Formula & Symmetry & Functional & Result \\
\hline
Mg$_{2}$OsH$_{6}$ & Fm-3m, cubic & HSE06 & computed least direct gap 4.66 eV \\
Ir$_{3}$Ga$_{4}$Al & P-4n2, tetragonal & r²SCAN & net magnetic moment 0.00 μB per atom \\
Na4CaFe3(PO4)4 & P2/m & r2SCAN+U, with HSE06's ε∞ & static dielectric constant 11.3 \\
BeP$_{2}$ & Pna2$_{1}$, orthorhombic & DD-r2SCANH & computed band gap 2.13 eV \\